| Compound | Symmetry | Case | Functional | Remark | Surface energy [J/m2] |
|---|---|---|---|---|---|
| CoAl2(10-10) slab | P-3m1, No. 164 | thickness t = 4.8 Å | MACE-MPA-0 (machine-learned potential) | - | 1.26 |
| ordered Ge0.5Si0.5O2(001) slab | C2, No. 5 | thickness t = 12.7 Å | PBE | doubtful: it includes the strain energy of another functional's geometry | 1.23 |
| ordered W0.5Mo0.5C(11-20) slab | P-6m2, No. 187 | thickness t = 4.3 Å | BLYP | doubtful: it includes the strain energy of another functional's geometry | 3.05 |
| Ti2Ag | I4/mmm | (001) surface, 5.9 Å film | LDA | - | 2.99 |
| IrCoSi2(100) slab | P21, No. 4 | thickness t = 13.7 Å | PBEsol | - | 2.55 |
| LiSi2N3(110) slab | Cmc21, No. 36 | thickness t = 4.6 Å | PBEsol | - | 1.80 |
| Cu2O | Pn-3m | (111) surface, 9.7 Å film | MACE-MPA-0 (machine-learned potential) | - | 0.78 |
| Cd5S4Se | R3m | (11-20) surface, 8.5 Å film | PET-OMAD-S (machine-learned potential) | - | 0.39 |
| ordered Mg0.25Cd0.25Zn0.5O(010) slab | Amm2, No. 38 | thickness t = 4.0 Å | CHGNet 0.3.0+D3(BJ) (machine-learned potential) | - | 2.18 |
| ordered W0.6Mo0.4Si2(010) slab | Fmmm, No. 69 | thickness t = 7.8 Å | r²SCAN+rVV10 | doubtful: it includes the strain energy of another functional's geometry | 2.81 |
| PbCdSSe(11-20) slab | R3m, No. 160 | thickness t = 4.2 Å | PET-MAD-S 1.6 (machine-learned potential) | - | 0.31 |
| potassium fluoride(001) slab | Fm-3m, No. 225 | thickness t = 13.6 Å | PBE | - | 0.18 |